DFT results

Hf4ZrSn2Sb2 (space group Cmcm) by r²SCAN+rVV10 -> calculated bandgap 0.00 eV
AgC2Cs (space group P42/mmc) by r²SCAN+rVV10 -> formation energy from the elements 0.35 eV/atom